C on Si's site next to Sc on Si's site in 4H-SiC (space group P63mc) (4H polytype, charge 0, spin 1/2, on the hexagonal site of Si and the quasi-cubic site of Si, about Cs symmetry, nucleus: C with 3 C at 1.41 to 1.55 Å, part of the defect, 2.74 Å from the atom with the most spin) was studied in r²SCAN on HSE06 geometries (remark: in a test radical the isotropic part was over 25% off the all-electron value), where its isotropic ¹³C hyperfine coupling a equals 6.17 MHz and its axial ¹³C hyperfine coupling b (A∥ = a + 2b) equals -2.68 MHz.